formula & system & functional & remark & quadrupole coupling C_Q of ¹⁷O [MHz] \\
\hline
non-crystalline In–Ga–Zn oxide with [In]:[Ga]:[Zn] = 1:3:2 & O atom (bonded to 2 Ga and 1 Zn at 1.82 to 2.08 Å), melt-quench model no. 1, without defects & r²SCAN with semicore states & such values missed their lab check; a learned potential made the glass & 4.63 \\
In$_{2}$O$_{3}$ in the amorphous phase & O atom (bonded to 3 In at 2.07 to 2.12 Å), melt-quench model no. 1, without defects & r²SCAN with semicore states & such values missed their lab check; a learned potential made the glass & 5.55 \\